## Rb2NaInH6 in Fm-3m
DFT-r2SCAN results
formation energy: -0.20 eV per atom

## CsCuCrF6 in Imma
r2SCAN+U results
formation energy: -2.73 eV per atom

## Cs3Sb2Br6Cl3 in P-3m1
r2SCAN+rVV10 results
formation energy: -1.47 eV per atom

## Nb2PdCu in P4/mmm
DFT-r2SCAN results
formation energy: -0.11 eV per atom

## CsRbNpCl6 in P-31c
r2SCAN+U results
formation energy: -2.22 eV per atom

## Rb3HCl2 in P-3m1
r2SCAN+rVV10 results
formation energy: -1.60 eV per atom

## Rb2MoI2Cl4 in I4/mmm
r2SCAN+U+rVV10 results
formation energy: -1.43 eV per atom

## ordered Sr0.5Ca0.5Si2 in P-3m1
DFT-r2SCAN results
formation energy: -0.41 eV per atom